Compound & Symmetry & Case & Functional & Remark & Result \\
\hline
CoSi2 & Fm-3m & free-standing 3.07 nm thick (111) film, 30 atomic layers, both faces Si-terminated and cut 0.77 Å above the next Co layer, with 8.2 H atoms/nm² adsorbed in an ordered layer on the top face, 300 K, current along [1-21] & RPBE on rescaled r2SCAN geometries & not checked against measurements & ballistic conductance per width 27.3 G₀/nm; ballistic conductance per cross-sectional area 0.681 ×10¹⁵ S/m²; ratio to the bulk's ballistic conductance per area 0.853; ratio to the bulk's conductivity (at the same constant relaxation time) 0.709; ratio to the clean film's ballistic conductance (along the same crystal direction) 0.922 \\
ZrN (zirconium mononitride) & Fm$\bar{3}$m & unsupported 1.83-nm-thick nanosheet with (100) faces, made, 8 monolayers, 300 K, transport along [011] & PBEsol on rescaled r2SCAN geometries & not checked against measurements & ballistic conductance per width (Fermi level shifted by -0.2 eV) 22.8 G₀/nm; ballistic conductance per width (Fermi level shifted by -0.1 eV) 23.5 G₀/nm; ballistic conductance per width (Fermi level shifted by +0.1 eV) 24.6 G₀/nm; ballistic conductance per width (Fermi level shifted by +0.2 eV) 25.9 G₀/nm \\
Co (cobalt metal) & Fm$\bar{3}$m & unsupported 1.2-nm-thick nanosheet with (111) faces, made, 6 monolayers, 300 K, transport along [1$\bar{2}$1] & r2SCAN on rescaled PBEsol geometries & not checked against measurements & ballistic conductance per width (Fermi level shifted by -0.2 eV) 17.7 G₀/nm; ballistic conductance per width (Fermi level shifted by -0.1 eV) 18.1 G₀/nm; ballistic conductance per width (Fermi level shifted by +0.1 eV) 17.5 G₀/nm; ballistic conductance per width (Fermi level shifted by +0.2 eV) 17.2 G₀/nm \\
NiAl & Pm-3m & free-standing 1.21 nm thick (110) film, 6 atomic layers, with 8.6 N atoms/nm² adsorbed in an ordered layer on the top face, 300 K, current along [1-10] & PBEsol on rescaled r2SCAN geometries & not checked against measurements & ballistic conductance per width (Fermi level shifted by -0.2 eV) 8.44 G₀/nm; ballistic conductance per width (Fermi level shifted by -0.1 eV) 8.10 G₀/nm; ballistic conductance per width (Fermi level shifted by +0.1 eV) 8.21 G₀/nm; ballistic conductance per width (Fermi level shifted by +0.2 eV) 7.22 G₀/nm \\
CoAl (cobalt monoaluminide) & Pm$\bar{3}$m & unsupported 1.2-nm-thick nanosheet with (110) faces, made, 6 atomic layers thick, top surface covered by an ordered chlorine overlayer at 8.9 atoms nm⁻², T = 300 K, current ∥ [001] & r2SCAN on rescaled PBEsol geometries & not checked against measurements; the adsorbed atoms are so close that they probably repel and overlap & ballistic conductance per width 9.03 G₀/nm; ballistic conductance per cross-sectional area 0.584 ×10¹⁵ S/m²; ratio to the bulk's ballistic conductance per area 1.40; ratio to the bulk's conductivity (at the same constant relaxation time) 1.09; ratio to the clean film's ballistic conductance (along the same crystal direction) 0.853 \\
MoP (molybdenum monophosphide) & P$\bar{6}$m2 & unsupported 0.8-nm-thick nanosheet with (0001) faces, made, 5-atomic-layer slab, Mo termination on both surfaces, ordered Cl overlayer adsorbed on the upper one at a coverage of 5.5 atoms/nm², 300 K, current ∥ [11$\bar{2}$0] & PBEsol + non-self-consistent spin-orbit coupling on rescaled r2SCAN geometries & not checked against measurements; the adsorbed atoms are so close that they probably repel and overlap & ballistic conductance per width (Fermi level shifted by -0.2 eV) 8.18 G₀/nm; ballistic conductance per width (Fermi level shifted by -0.1 eV) 8.10 G₀/nm; ballistic conductance per width (Fermi level shifted by +0.1 eV) 5.83 G₀/nm; ballistic conductance per width (Fermi level shifted by +0.2 eV) 5.52 G₀/nm \\
W (wolfram) & Im$\bar{3}$m & unsupported 0.73-nm-thick nanosheet with (111) faces, made, 8 monolayers, 300 K, transport along [1$\bar{2}$1] & r2SCAN & not checked against measurements; magnetic here, unlike the bulk, perhaps spuriously; functionals differ widely on its moments & ballistic conductance per width 4.85 G₀/nm; ballistic conductance per cross-sectional area 0.513 ×10¹⁵ S/m²; ratio to the bulk's ballistic conductance per area 0.621; ratio to the bulk's conductivity (at the same constant relaxation time) 0.246; share of the ballistic conductance in the majority spin channel 51 % \\
NiSi$_{2}$ (nickel disilicide) & Fm$\bar{3}$m & unsupported 1.79-nm-thick nanosheet with (100) faces, made, 13 atomic layers, Si-terminated on both sides, T = 300 K, transport along [001] & r2SCAN & not checked against measurements & ballistic conductance per width (Fermi level shifted by -0.2 eV) 14.2 G₀/nm; ballistic conductance per width (Fermi level shifted by -0.1 eV) 13.7 G₀/nm; ballistic conductance per width (Fermi level shifted by +0.1 eV) 13.7 G₀/nm; ballistic conductance per width (Fermi level shifted by +0.2 eV) 14.3 G₀/nm \\
CuAl$_{2}$ (copper dialuminide) & I4/mcm & unsupported 0.8-nm-thick nanosheet with (100) faces, made, 8-layer slab, Al-terminated on both sides, outermost Al–Al interlayer spacing 1.09 Å before relaxation, transport along [010] at 300 K & PBEsol on rescaled r2SCAN geometries & not checked against measurements & ballistic conductance per width 7.87 G₀/nm; ballistic conductance per cross-sectional area 0.761 ×10¹⁵ S/m²; ratio to the bulk's ballistic conductance per area 0.797; ratio to the bulk's conductivity (at the same constant relaxation time) 0.851 \\
CoSi (cobalt monosilicide) & P2$_{1}$3 & unsupported 1.1-nm-thick nanosheet with (100) faces, made, slab of 20 atomic layers ending in Co/Si on each side, both truncated 1.32 Å above the next Co/Si plane, 300 K, current flow along the in-plane <100> axis of lower conductance & RPBE on rescaled r2SCAN geometries & not checked against measurements; functionals differ widely on its moments & ballistic conductance per width (Fermi level shifted by -0.2 eV) 4.60 G₀/nm; ballistic conductance per width (Fermi level shifted by -0.1 eV) 4.30 G₀/nm; ballistic conductance per width (Fermi level shifted by +0.1 eV) 3.01 G₀/nm; ballistic conductance per width (Fermi level shifted by +0.2 eV) 3.39 G₀/nm \\
Mo (molybdenum) & Im$\bar{3}$m & unsupported 2.37-nm-thick nanosheet with (100) faces, made, 15 monolayers, 300 K, transport along [001] & PBEsol on rescaled r2SCAN geometries & not checked against measurements & ballistic conductance per width 25.6 G₀/nm; ballistic conductance per cross-sectional area 0.844 ×10¹⁵ S/m²; ratio to the bulk's ballistic conductance per area 0.643; ratio to the bulk's conductivity (at the same constant relaxation time) 0.420 \\
Al3Sc & Pm-3m & free-standing 0.72 nm thick (110) film, 5 atomic layers, both faces Al-terminated, 300 K, current along [1-10] & RPBE on rescaled r2SCAN geometries & not checked against measurements & ballistic conductance per width 6.20 G₀/nm; ballistic conductance per cross-sectional area 0.657 ×10¹⁵ S/m²; ratio to the bulk's ballistic conductance per area 1.17; ratio to the bulk's conductivity (at the same constant relaxation time) 0.838 \\
TiSi$_{2}$ (titanium disilicide) & Fddd & unsupported 0.62-nm-thick nanosheet with (010) faces, made, shortest axis: a, longest axis: c, atomic layers: 9, termination: Si on both faces (cut 0.72 Å above the next Ti layer), top-face adsorbate: ordered Cl, coverage: 4.9 atoms/nm², temperature: 300 K, transport direction: [10$\bar{1}$] & PBEsol on rescaled r2SCAN geometries & not checked against measurements & ballistic conductance per width 2.61 G₀/nm; ballistic conductance per cross-sectional area 0.329 ×10¹⁵ S/m²; ratio to the bulk's ballistic conductance per area 0.562; ratio to the bulk's conductivity (at the same constant relaxation time) 0.267; ratio to the clean film's ballistic conductance (along the same crystal direction) 0.719 \\
Rh (metallic rhodium) & Fm$\bar{3}$m & unsupported 0.88-nm-thick nanosheet with (111) faces, made, 4 monolayers, 300 K, transport along [10$\bar{1}$] & PBEsol on rescaled r2SCAN geometries & not checked against measurements & ballistic conductance per width 21.7 G₀/nm; ballistic conductance per cross-sectional area 1.92 ×10¹⁵ S/m²; ratio to the bulk's ballistic conductance per area 0.827; ratio to the bulk's conductivity (at the same constant relaxation time) 0.704 \\
Au (gold) & Fm$\bar{3}$m & unsupported 0.24-nm-thick nanosheet with (111) faces, made, 1 monolayer, 300 K, transport along [10$\bar{1}$] & PBEsol on rescaled r2SCAN geometries & not checked against measurements & ballistic conductance per width 3.18 G₀/nm; ballistic conductance per cross-sectional area 1.05 ×10¹⁵ S/m²; ratio to the bulk's ballistic conductance per area 1.14; ratio to the bulk's conductivity (at the same constant relaxation time) 1.32 \\
NbAs & I41md & free-standing 1.77 nm thick (001) film, 12 atomic layers, unlike faces with the top one Nb-terminated, with 8.3 O atoms/nm² adsorbed in an ordered layer on the top face, 300 K, current along the less conductive in-plane <100> axis & r2SCAN & not checked against measurements & ballistic conductance per width 4.88 G₀/nm; ballistic conductance per cross-sectional area 0.214 ×10¹⁵ S/m²; ratio to the bulk's ballistic conductance per area 4.24; ratio to the bulk's conductivity (at the same constant relaxation time) 3.83 \\